{"compound": "an N dangling bond (backed by three Ga) with added F near the interface of Si3N4 on the polar faces of GaN", "system": "1.0 Å into the GaN from interface 2, the N face, (000-1), of GaN against Si3N4", "method": "hybrid DFT (HSE06)", "remark": "one site in one model; a lower structure may be missing; the passivant doesn't stay bonded at the defect; the defect moves or rebonds away from this site; a nearby site is lower; a lower state of another sort isn't counted; its depth differs with its charge; this method missed its lab check", "transition level above valence band of GaN (0/-1) [eV]": 1.01}